Calculated properties

## clean Cu(111), reaction Hf(NEtMe)4 → C12H31HfN4* + H* (by C-H scission; Hf(NEtMe)4 = tetrakis(ethylmethylamido)hafnium) at a full inhibitor layer of pyridine (bound by pyridine → C5H4N* + ½ H2; 4.7 per nm²), less one molecule per cell,, lateral cell area: 1.48 nm²
r²SCAN+rVV10 results
Bader charge of the reacting Cu atom at the transition state: 0.18 e
Bader charge of the reacting C atom at the transition state: -0.19 e
Bader charge of the reacting H atom at the transition state: -0.12 e